DFT results

With DFT-r2SCAN, we obtain for C diffusion along the Σ13 (31-40)[0001] symmetric tilt grain boundary in hcp Ru (remark: this method missed its lab check) a barrier to interstitial diffusion of C along [0001] of 0.74 eV and a barrier to interstitial diffusion of C along [5-720] of 1.79 eV.